At the DFT-LDA level, MnO₄Ti₂ (I4̄m2, No. 119) (with the lattice vectors of MnCr₂O₄) shows a calculated energy band gap of 0.0 eV.